First-principles data

monoclinic hafnium oxide (No. 14), Re at the Hf position, μ_tot(q = -1) = 2 μB, μ_tot(q = -2) = 3 μB by HISS (remark: a lower electronic state was found; one charge is never the lowest (negative U); the spin is unsure; such values missed their lab check) → vertical photoionization energy (electron release from charge -2) 3.11 eV